Computed values

At the DFT-r2SCAN level, the (001) facet of Sn₅Cu₆ (space group C2/c) shows a surface energy of 0.86 J/m².
According to r2SCAN+rVV10, the (112) facet of scheelite VErO₄ has a surface energy of 1.30 J/m².
At the DFT-r2SCAN level, the (100) facet of Cu₄Pd₃Mn (space group Im-3m) shows a surface energy of 1.76 J/m².
At the DFT-r2SCAN level, the (11-1) facet of NiW (space group P2₁/m) (spin-paired calculation) shows a surface energy of 2.97 J/m².